Calculated properties

## wurtzite zinc oxide in P63mc, In_Zn-N_O complex, charge +1, spin 1/2, about C1 symmetry, nucleus: In with 3 O at 2.05 to 2.07 Å and 1 N at 2.07 Å, part of the defect, 2.07 Å from the atom with the most spin
HSE06 results
remark: the isotropic part lacks core polarization
principal ¹¹⁵In hyperfine value (smallest in size): -213 MHz
principal ¹¹⁵In hyperfine value (middle in size): -223 MHz
principal ¹¹⁵In hyperfine value (largest in size): -227 MHz

## rock salt GaN with Ca on 12.5% of the cation sites and Sn on 12.5% of the cation sites, stress-free, one quasi-random Ga36Ca6Sn6N48 cell
LDA results
remark: the same calculation in HSE06 missed its lab check
calculated band gap (counting any defect levels): 1.24 eV

## interstitial H in the GeO2/Ge(001) interface region, 5.0 Å into the amorphous GeO2 from interface 1, bonded to 1 O at charge +1, bonded to 1 O at charge -1, Fermi level at the VBM of Ge, against H2 molecules
HISS results
remark: one site in one model; its depth differs with its charge; not checked against measurements
formation energy (charge +1): -0.17 eV

## an extra Hf atom in hydrogenated amorphous silicon nitride (SiN:H) with 20% H, charge 0, mean over cells
HSE06 on r2SCAN geometries results
remark: not checked against measurements; the glass is a bond-switching model; a saddle is unconfirmed; a lower path may be missing; charge or spin leaves the guest in some cells; an electronic state is unsure; the glass settles at the lowest site, which raises the barrier
barrier to migrate 10 Å from its lowest site: 6.50 eV

## bare (100) face of TiN, surface Ti atom (bonded to 5 N, and to Cl of the adsorbate; 0.1 Å below the adsorbate-free surface's top heavy atom; one of 5 alike) beside the adsorbed product of the step SiCl3* → SiCl2* + Cl* (earlier: Si2Cl6 dissociates at its bond to SiCl3; SiCl3 = trichlorosilyl), at a coverage of 0.86/nm²
r2SCAN+rVV10 results
remark: the program warned about the relaxation's electronic state; the product may have lower forms
shortest bond length Ti-N: 2.07 Å
longest bond length Ti-N: 2.14 Å
bond length Ti-Cl (to the adsorbate): 2.70 Å

## amorphous In-Ga-Zn oxide (In:Ga:Zn = 1:4:1), Ga atom (bonded to 4 O; 3.72 Å from the defect) at an O vacancy (charge 0; the missing O was bonded to 1 In, 2 Ga and 1 Zn; nearest metals Ga at 1.5 Å, Zn at 1.8 Å, In at 2.3 Å, Ga at 2.8 Å and Zn at 3.1 Å)
r2SCAN results
remark: not checked against measurements; a learned potential made the glass; with the core hole its sign may differ
initial-state Ga 1s binding-energy shift (relative to its element's mean in the defect-free film): -0.01 eV
initial-state Ga 1s binding-energy shift (relative to the same atom without the defect): 0.17 eV

## OH adsorbed on Ir(211) precovered with 1.6 (EtCp) per nm², 1.82 nm² cell
rev-vdW-DF2 results
remark: this method missed its lab check on clean surfaces; the clean surface's cell may differ in width
change in adsorption energy from the clean surface (positive if weaker): 0.07 eV

## transition state of the gas-phase protolysis NbCp(CO)4 + HI → NbI(CO)4 + CpH, on the singlet surface
ωB97X-D3(BJ) results
magnitude of the imaginary frequency: 221 cm-1
Nb-H distance (additional bond between the two reactants): 2.22 Å
Nb-H Mayer bond order (additional bond between the two reactants): 0.13
total Hirshfeld charge on the first reactant's atoms: 0.49 e

## the gas-phase ligand exchange MoH(O)2I + SiH4 → MoH2(O)2 + SiH3I
CCSD(T)//ωB97X-D3(BJ) results
remark: not checked against measurements
reaction enthalpy at 298 K: 83.6 kJ/mol

## hydrolytic Si–O cleavage facilitated by aqueous F⁻ in a Si(OSiH3)3-OH cluster representing SiO2, associative attack at 1 molar etchant, with 3 more water molecules included explicitly
PBE0-D3(BJ)/SMD//B3LYP-D4 results
remark: this method missed its lab check
Gibbs energy barrier at 25 °C (largest rise from the reactants or any minimum reached first): 69.8 kJ/mol
log10 of the Eyring rate per bond in s⁻¹ (25 °C, 1 mol/L of etchant): 0.6

## an O vacancy near the interface of amorphous Al2O3 on monolayer WSe2, 4.1 Å into the amorphous Al2O3 from interface 1, at a site bonded to 4 Al
HSE06+D3(BJ) results
remark: one site in one model
net spin moment (charge state +1): 1 μB
shortest distance across the vacancy, Al-Al (charge state +1): 2.77 Å
largest Hirshfeld spin of one atom, on Al (charge state +1): 0.29 μB

## hexagonal germanium dioxide, Hf_Ge, spin state with total moment 1 μB for defect charge +1 and 0 μB for defect charge 0
DD-r2SCAN results
remark: the carrier changes its orbital on the way; such barriers missed their lab check, and real ones can be far lower
Marcus capture barrier (hole capture at charge 0): 0.00 eV

## shorted metal-ferroelectric-metal structure of Pca2_1 Hf0.5Zr0.5O2(001) with Mo(110) as top and bottom electrodes, 8 cation planes thick, ordered alloy, bcc Mo strained to fit the film, single domain, polarization counted from cubic fluorite, with In in place of all the outermost cations and 1/2 O removed for each outermost cation at its top interface, at the top electrode
PBEsol with a finer k-mesh on r2SCAN+rVV10 geometries results
remark: the same calculation in r2SCAN+rVV10 missed its lab check; an interface reacted; includes any change in the interface's bonding
change in the electron barrier on polarization switching (pointing away from the electrode minus toward it): 0.88 eV

## an As dangling bond (backed by one As, one Ga and one In) near the interface of Al2O3 on As-terminated In0.5Ga0.5As(001), 1.3 Å into the In0.5Ga0.5As from interface 1, the upper As-terminated (001) face of In0.5Ga0.5As against Al2O3, total charge 0, reaction: As-H + NH3 → As-NH2 + H2
r2SCAN+rVV10 + transition-state theory with a kT/h prefactor results
remark: one path at one site in one model; may include a change elsewhere in the stack; not checked against measurements
log10 of the zero-point-corrected forward rate per second (at 125 °C): -12.4
log10 of the zero-point-corrected forward rate per second (at 400 °C): -1.8
log10 of the zero-point-corrected reverse rate per second (at 125 °C): -0.7
log10 of the zero-point-corrected reverse rate per second (at 400 °C): 5.1

## aluminum nitride (AlN) in P63mc, Ca on Al's site at the threading screw (c-type) dislocation, b = [0001], line direction [0001], lowest-energy core found, one defect every 10.0 Å along the line
r2SCAN results
distance from Ca to its nearest atom (in the bulk, charge -1): 2.20 Å
Löwdin charge of Ca (in the bulk, charge -1): 1.84 e

## clean Y2O3(111), bixbyite (D5_3) structure, reaction YCl3(DME)* + 3 H* (on O) → Y vacancy holding 3 H + YCl3(DME)(g) (DME = 1,2-dimethoxyethane) at a top Y atom (originally bonded to 5 O), 1.94 nm² slab cell
HSE06-D3(BJ)//r2SCAN+rVV10 results
remark: not checked against measurements; a state may be metastable
desorption energy of the etch product: 6.63 eV

## gas-phase formation of GeH3SiCl3 and SiHCl3 from GeH4 and Si2Cl6 by silylation
transition-state theory with Eckart tunneling on PW6B95-D3(BJ)//ωB97X-D3(BJ) results
remark: not checked against measurements
log10 of the rate constant in cm³ molecule⁻¹ s⁻¹ (100 °C, high-pressure limit): -49.2
log10 of the rate constant in cm³ molecule⁻¹ s⁻¹ (200 °C, high-pressure limit): -41.6
log10 of the rate constant in cm³ molecule⁻¹ s⁻¹ (300 °C, high-pressure limit): -36.6
log10 of the rate constant in cm³ molecule⁻¹ s⁻¹ (400 °C, high-pressure limit): -33.0

## PdSi in Pnma, MnP-type structure, axes b < a < c, in shear on (001) along [010], other stresses relaxed
r2SCAN results
remark: the structure may change to another form before the highest stress; past the first instability in r2SCAN
strain normal to the plane (at 17.5% shear strain): 6.0 %
strain normal to the plane (at 21% shear strain): 7.4 %
strain normal to the plane (at 24.5% shear strain): 8.5 %
strain normal to the plane (at 26.6% shear strain): 9.5 %
strain normal to the plane (at 28% shear strain): 10.1 %
strain normal to the plane (at 29.8% shear strain): 11.3 %

## diffusion of O toward the bulk at the Al/Rh-terminated RhAl(110) surface, O coverage 1.3 atoms/nm², from the most stable surface site to the most stable subsurface site up to 2.15 Å deep
r2SCAN+rVV10 + harmonic transition-state theory on rescaled rev-vdW-DF2 geometries and vibrations results
remark: not checked against measurements
log10 of the rate constant in s⁻¹ (200 °C): -26.5
log10 of the rate constant in s⁻¹ (300 °C): -19.7
log10 of the rate constant in s⁻¹ (400 °C): -14.9

## electron-attachment-induced NO loss from gas-phase Co(CO)2(NO)(PH3) giving Co(CO)2(PH3)⁻
CCSD(T)//ωB97X-D3(BJ) results
remark: not checked against measurements; some of this molecule's thresholds have a large triples correction
thermochemical threshold energy at 0 K: 0.68 eV

## α-cristobalite SiO2(101) surface with 4.9 single silanol groups per nm², gain peak (mostly the O-H stretch of weakly hydrogen-bonded OH bonded to Si; the lower in wavenumber of 2 such) in the infrared difference spectrum (after less before, reacting groups only, field normal to the surface, 20 cm-1 line width) of the step O-H* + BCl3 → O-BCl2* + HCl, 1.6 nm² per periodic cell
r2SCAN+rVV10 results
remark: such values missed their lab check in r2SCAN+rVV10; the product may have lower forms
harmonic wavenumber: 3689 cm-1

## an extra La atom in amorphous SiO2 of low density, charge +2, Fermi level at mid-gap, mean over cells' lowest sites
PBEsol on r2SCAN geometries results
remark: not checked against measurements; the glass is a bond-switching model
solution energy (against bulk La): 0.36 eV
solution energy (against a free La atom): -4.39 eV

## amorphous InGaZnO4 surface carrying 6.9 × 10¹⁴ OH/cm², band of the antisymmetric deformation of CH3 bonded to C (mixed with the scissor of CH2 bonded to C and N; 4 modes per cell) at the reacting site before the step O-SiH2(NEt2)* + H2O → O-SiH2(OH)* + HNEt2 (earlier: SiH2(NEt2)2 binds at O-H and loses NEt2 as HNEt2), 1.2 nm² per periodic cell
r2SCAN+rVV10 results
remark: such values missed their lab check in r2SCAN+rVV10; one small patch, and a learned potential made the glass
harmonic wavenumber of the band's lowest mode: 1464 cm-1
harmonic wavenumber of the band's highest mode: 1503 cm-1

## a shorted capacitor of polar (Pca21) Hf0.5Zr0.5O2 (001) between Ti-ended TiN(111) electrodes, 8 cation planes thick, ordered alloy, rock-salt TiN strained to fit the film, single domain, polarization counted from cubic fluorite, with Al in place of all the outermost cations and 1/2 O removed for each outermost cation at its top interface
LDA on r2SCAN+rVV10 geometries results
remark: not checked against measurements; an interface reacted
difference between the polarities in the two interfaces' mean electron barrier (polarized up minus down): -0.22 eV
energy difference between the polarities (polarized up minus down): -0.43 J/m²